Crystal  Space group  Method  Elastic constant (C11) [GPa]  Elastic constant (C12) [GPa]  Elastic constant (C13) [GPa]  Elastic constant (C22) [GPa]  Elastic constant (C23) [GPa]  Elastic constant (C33) [GPa]
Ca2Pd2Si  Immm  r²SCAN  155  67.0  45.1  152  29.4  111